Calculated properties

When Al1 Ga1 In1 N3 (P3m1) (ε = +3.6% along [11-20], all other strain components zero) is calculated with HSE06@PBE, the computed band gap is 1.74 eV. We ran GGA-PBEsol on Fe1 Te2 Zr6 (P-62m) (uniaxially strained by +3% along [1-100]) (remark: doubtful) and found that its average lateral strain is -0.865 %.